The reaction MoOF3* + H2 → MoHF3(OH)* on SiOCH modeled as methylated amorphous SiO₂ with 2.8 Si-CH₃ and 1.4 OH groups per nm², following O-H* + MoOF₄ → O-MoOF₃* + HF (cell footprint 1.45 nm², gas pressure set to 10 Pa) was studied in transition-state theory on optB88-vdW//r2SCAN+rVV10 (remark: not checked against measurements; one patch of a glass that a learned potential made; the adsorbed and transition states count from slightly different forms of the surface; the product can fall back, so it assumes a further step that takes 1 s; the reference surface relaxed to a lower form; the slab may have a lower form; with estimated vibrations), where its log10 of the net rate per site in s⁻¹ at 150 °C, ignoring competing reactions equals -25.6, its log10 of the net rate per site in s⁻¹ at 250 °C, ignoring competing reactions equals -22.9, its log10 of the net rate per site in s⁻¹ at 350 °C, ignoring competing reactions equals -21.1 and its log10 of the net rate per site in s⁻¹ at 450 °C, ignoring competing reactions equals -19.8.